Calculated properties

an extra Pd atom in amorphous Ta2N, relaxed from the largest voids, mean over sites | RPBE on r2SCAN geometries (remark: not checked against measurements; a learned potential made the glass; the glass settled further at some sites) | dissolution energy relative to bulk Pd -0.35 eV
gaseous TiH(iPr)3, name: hydridotriisopropyltitanium | ωB97M-V without VV10//ωB97X-D3(BJ) | dipole moment μ 1.10 D
ordered AlSb<sub>0.75</sub>As<sub>0.25</sub> (P-43m, cubic), Zn interstitial, ordered phase of the alloy | DFT-HSE06 (remark: a further charge may be stable; a charge may not be stable; a lower state may be missing; this method missed its lab check) | highest thermodynamically stable charge state 2 e
reaction SiN(CH3)2* → N(CH3)2* + Si* on Ru/Si-terminated CsCl-type RuSi(110) precovered with 14.4 Si per nm², 0.97 nm² surface supercell | rev-vdW-DF2 (remark: this method missed its lab check on clean surfaces' barriers; the surface itself rearranges; an adsorbed state may be short-lived) | transition-state energy relative to the separately adsorbed products 0.79 eV
a single Mg adatom on monolayer MoTe2 | HSE06+D3(BJ)//r2SCAN+rVV10 (remark: the same calculation in r2SCAN+rVV10 missed its lab check on metal adatoms) | adsorption energy relative to the free atom (negative = bound) -0.487 eV
abstraction reaction Ta(CH<sub>3</sub>)<sub>3</sub>Cl<sub>2</sub> + CH<sub>3</sub> → Ta(CH<sub>3</sub>)<sub>3</sub>Cl + CH<sub>3</sub>Cl in the gas phase | ωB97X-D3(BJ) | reacting Ta-Cl bond length in reactant 1 2.33 angstrom | Mayer bond index for the Ta-Cl bond that reacts in the first reactant 1.11 | atomic charge of Ta in the first reactant from Hirshfeld population analysis 0.68 e
SiO<sub>2</sub>/Al<sub>0.25</sub>Ga<sub>0.75</sub>N system (polar Al<sub>0.25</sub>Ga<sub>0.75</sub>N orientations), N atom (bonded to 1 Al at 1.90 Å and 3 Ga at 1.95 to 1.97 Å; 3.9 Å from the defect's centre; 5.9 Å into the Al0.25Ga0.75N from the interface at the N face (000-1) of Al0.25Ga0.75N) at interstitial H (charge -1; 4.5 Å into the Al0.25Ga0.75N from the interface at the N face (000-1) of Al0.25Ga0.75N) in a stack | r2SCAN ΔSCF on HSE06 geometries (remark: atoms' shifts narrowly missed their lab check; one small model of the interface) | shift in the nitrogen 1s core-electron binding energy from its mean inside the pristine Al<sub>0.25</sub>Ga<sub>0.75</sub>N -0.29 eV
gas-phase reaction LaCp2Cl → LaCp2 + Cl | a collision-limit estimate on ωB97M(2)//PBE0-D3(BJ) (remark: not checked against measurements) | log10 of an upper bound on the high-pressure rate constant in s⁻¹ at 200 °C -41.0 | log10 of an upper bound on the high-pressure rate constant in s⁻¹ at 300 °C -30.9 | log10 of an upper bound on the high-pressure rate constant in s⁻¹ at 400 °C -23.8
β-Si3N4 (P63/m), Os on Si's site, charge +2, spin 1, about Cs symmetry, nucleus: Si with 4 N at 1.70 to 1.79 Å, 3.17 Å from the atom with the most spin | r2SCAN on HSE06 geometries (remark: the ground state is unsure) | net spin within the atom's Voronoi cell 0.006 electrons
monoclinic HfO<sub>2</sub>, Cr at the Hf position, charge state -1, 3 unpaired electrons, free-carrier scattering neglected, defect concentration 1 × 10²⁰ cm⁻³, directionally averaged | HSE06 (partly with r2SCAN force constants) + T-matrix and Boltzmann transport (remark: the same calculation in r2SCAN missed its lab check on dopants that give free carriers; the defect's scattering is probably a little low; leaves out scattering by the defect's spin or reorientation; the host's anharmonic force constants fit less well than usual) | relative reduction in κ<sub>ph</sub> (300 K) 9.0 % | thermal resistivity increment ΔW (300 K) 7.6 m K/kW
a 6-atom Mg cluster on Ir(111), unreacted with the surface | RPBE (remark: the same calculation in r2SCAN+rVV10 missed its lab check) | E<sub>upright</sub>/heaped − E<sub>flat</sub> 1.05 eV
hydroxylated anatase TiO2(001), with 4.7 terminal OH per nm², N atom (in C8H20N2Ti; bonded to 2 C and Ti; one of 2 alike) of the adsorbed product of the step O-H* + O-Ti(NEt2)3* → (O)2Ti(NEt2)2* + HNEt2 (earlier: Ti(NEt2)4 binds at O-H and loses NEt2 as HNEt2), coverage 0.78 per nm² | PBEsol ΔSCF on r2SCAN+rVV10 geometries (remark: its lab check passed, but had no case like this; the real surface's full reconstruction is left out; the product may have lower forms) | N 1s BE (vs. E<sub>vac</sub> of the adsorbate-free surface, one-point calibration to experiment) 403.14 eV